Simulation summary

DFT (r2SCAN) gives an O atom (bonded to 1 In, 1 Ga and 1 Zn; 3.69 Å from the defect) at an O vacancy (charge +2; the missing O was bonded to 1 Ga and 2 Zn; nearest metals Zn at 2.1 Å, Zn at 3.1 Å, Zn at 3.3 Å, Zn at 3.4 Å and In at 3.4 Å) in a-InGaZnO₄ at a low density of 5.24 g/cm³ (remark: such values missed their lab check; a learned potential made the glass; includes a lasting rearrangement of the glass) an electric quadrupole coupling constant C_Q of the O-17 nucleus of 4.53 MHz and an electric-field-gradient (EFG) asymmetry η of 0.52.